Q: What does RPBE give for a Si dangling bond (backed by three Si) near the interface of HfO2 on Si(001) (0.6 Å into the Si from interface 1, the upper (001) face of Si against HfO2, total charge 0, reaction: Si-F + H2O → Si-OH + HF) (remark: one path at one site in one model; the bonds that change differ from those named; an end point may not be fully relaxed; the path dips below its end; not checked against measurements)?
A: The energy of the final configuration relative to an isolated uncharged passivated centre and one H$_{2}$O molecule in vacuum is 1.11 eV.

Task: estimate the HSE06 on r2SCAN geometries result for a Ga atom (bonded to 4 O; 2.63 Å from the defect) at interstitial H (charge -1; as a hydroxyl; nearest metals Zn at 2.3 Å, Zn at 2.4 Å, Ga at 2.6 Å, Zn at 2.9 Å and Ga at 2.9 Å) in amorphous GaZnO_x (Ga/Zn = 1/1) (remark: such values missed their lab check; a learned potential made the glass; metals trap two of the electrons; includes a lasting rearrangement of the glass; the sign means little, as η is near 1).
Answer: C_Q (e²qQ/h) of ⁷¹Ga -12.8 MHz